First-principles data

SrVO3 (P21/m) | PBEsol+U | largest spin moment on one atom: 1.016 μB
Zn2Cr3AlSe8 (R-3m) | PBEsol | largest spin moment on one atom: 2.879 μB
inverse spinel NiGa2O4 (Imma) | r2SCAN+rVV10 (remark: not the ground state) | largest spin moment on one atom: 1.667 μB
BaFeO6I (P312) | r2SCAN+rVV10 (remark: not the ground state) | largest spin moment on one atom: 4.050 μB
NiSeO3 (100) (Pnma), 11.7 Å film | BEEF-vdW (remark: not the ground state) | largest spin moment on one atom: 1.603 μB
OsCl4 (Cmmm), Sb substituting for Os, 1 in 6 | r2SCAN+rVV10 | largest spin moment on one atom: 1.267 μB
Ca3MnN3 (Cmcm) | TASK | largest spin moment on one atom: 2.151 μB
Ni2Mo3O8 (P63mc), Bi substituting for Ni (6-fold site), 1 in 4 | r2SCAN (remark: doubtful: the cells may differ in a second way, such as a distortion that only some of them made, so their differences needn't come from the stated change) | largest spin moment on one atom: 1.657 μB